Simulation summary

Task: estimate the harmonic transition-state theory on RPBE//rev-vdW-DF2 result for the reaction HI* → H* + I* on Rh(111) precovered with 1.9 acac per nm² (1.57 nm² cell, acac: acetylacetonate) (remark: any barrier to entering the layer is left out; the saddle is mainly another motion than the bond's breaking).
Answer: log10 of the unblocked reaction probability per gas-surface encounter at 300 °C (no blocking by the layer) -4.0

Task: estimate the harmonic transition-state theory on rev-vdW-DF2 result for the reaction AlH3(N(CH3)3)* → AlH3* + N(CH3)3* on Mo(110) precovered with 2.3 (Cp) per nm² (1.75 nm² cell) (remark: this method missed its lab check on clean surfaces' barriers; may be too fast, as any rise to the separated fragments isn't counted).
Answer: log10 of the unblocked reaction probability per gas-surface encounter at 300 °C (no blocking by the layer) 0.0

Q: What does harmonic transition-state theory on optB88-vdW//rev-vdW-DF2 give for the reaction Ru(C2H5)Cp(CO)2* → Ru(C2H4)Cp(CO)2* + H* on Ru(10-15) precovered with 8.9 O per nm² (surface cell area 1.69 nm²) (remark: the same calculation in rev-vdW-DF2 missed its lab check on clean surfaces' barriers; the layer has a lower arrangement that the search missed; the layer rearranges into a higher form than its reference, and a lower one may exist; the search may have missed a lower arrangement of the layer; may be too fast, as any rise to the separated fragments isn't counted; further bonds break past the saddle)?
A: The log10 of the unblocked reaction probability per gas-surface encounter at 300 °C (no blocking by the layer) is -1.5.